low-cristobalite SiO2(101) (single-silanol coverage: 4.9 nm⁻²), band of the Si-O stretch of OH bonded to Si (mixed with the motion of the slab's own bonds; 2 modes per cell) at the reacting site before the step Hf-O-H* + SiCl4 → Hf-O-SiCl3* + HCl (earlier: HfCl4 binds at O-H and loses Cl as HCl, then H2O replaces the grafted group's Cl with OH, releasing HCl (three times)), supercell cross-section 1.6 nm²
functional: rev-vdW-DF2
average length of the stretching bonds: 1.629 Å

fully H-covered Si(111) surface (one terminal H per first-layer Si), band of the Si-H stretch of SiH bonded to three Si (the higher in wavenumber of 2 such; 3 modes per cell) at the reacting site after the step Si-H* + SiMe3(NMe2) → Si-SiMe3* + HNMe2, supercell cross-section 1.2 nm²
functional: r²SCAN+rVV10
remark: the product may have lower forms
average length of the stretching bonds: 1.491 Å
bond-parallel Cartesian force constant k∥ between the two bonded atoms: 16.1 eV/Å²